Simulation summary

Q: What does ωB97X-D3(BJ) give for the pre-reaction complex of the gas-phase protolysis GaF3 + CH3OH → Ga(CH3O)F2 + HF (spin multiplicity 1)?
A: The length of the Ga–F bond that is cleaved in the reaction is 1.76 Å, the Mayer bond index of the Ga-F bond that the reaction cleaves is 0.97, the length of the H–O bond that is cleaved in the reaction is 0.97 Å, the Mayer bond index of the H-O bond that the reaction cleaves is 0.94, the separation of the gallium and oxygen atoms between which the reaction forms a bond is 2.01 Å and the MBO of the Ga–O bond that forms in the reaction is 0.46.